Crystal & Symmetry & System & Theory & Remark & Result \\
\hline
Al1 In1 N2 & #8 & -0.75% equibiaxial strain in (001) & vdW-DF2 & - & harmonic mean of the directional hole effective masses 0.461 m₀ \\
HfWO5 & Pmc21 & - & PBE & doubtful: it includes the strain energy of another functional's geometry & formation energy per atom -2.59 eV/atom \\